Sn2PtIr [P-3m1], (10-10) facet; learned potential, on a structure that it relaxed and DFT didn't; CO adsorption energy from a machine learning potential (structure relaxed with that potential, not DFT) -1.26 eV
Al2RhLi [Fm-3m], (1 1 1) facet; learned potential, on a structure that it relaxed and DFT didn't; CO adsorption energy from a machine learning potential (structure relaxed with that potential, not DFT) -0.83 eV
Hf3Ge2N2 [P-3m1], (0001) surface, slab: large; learned potential, on a structure that it relaxed and DFT didn't; CO adsorption energy from a machine learning potential (structure relaxed with that potential, not DFT) -0.08 eV
Sn2Rh2Mg [P-3m1], (0001) facet; learned potential, on a structure that it relaxed and DFT didn't; CO adsorption energy from a machine learning potential (structure relaxed with that potential, not DFT) -1.12 eV
Ga2Ti3N2 [P-3m1], (10-12) facet; learned potential, on a structure that it relaxed and DFT didn't; CO adsorption energy from a machine learning potential (structure relaxed with that potential, not DFT) -0.94 eV
Ru3B [P-3m1], (0001) facet; learned potential, on a structure that it relaxed and DFT didn't; CO adsorption energy from a machine learning potential (structure relaxed with that potential, not DFT) -1.85 eV
AuW2Ti [P4/nmm], (1 1 0) facet; learned potential, on a structure that it relaxed and DFT didn't; CO adsorption energy from a machine learning potential (structure relaxed with that potential, not DFT) -1.89 eV
GaCuNiTcTi2 [P3m1], (11-20) facet; learned potential, on a structure that it relaxed and DFT didn't; CO adsorption energy from a machine learning potential (structure relaxed with that potential, not DFT) -1.77 eV
IrLa2Cl2 [P-3m1], (0001) facet, slab: large; learned potential, on a structure that it relaxed and DFT didn't; CO adsorption energy from a machine learning potential (structure relaxed with that potential, not DFT) -0.09 eV
NiTaCu2Te4 [Fmm2], (0 0 1) facet; learned potential, on a structure that it relaxed and DFT didn't; CO adsorption energy from a machine learning potential (structure relaxed with that potential, not DFT) -1.65 eV
Hf2Nb2C3As2 [R-3m], (0001) surface; learned potential, on a structure that it relaxed and DFT didn't; CO adsorption energy from a machine learning potential (structure relaxed with that potential, not DFT) -0.10 eV
Ir2GaAl [P4/mmm], (111) surface; learned potential, on a structure that it relaxed and DFT didn't; CO adsorption energy from a machine learning potential (structure relaxed with that potential, not DFT) -1.79 eV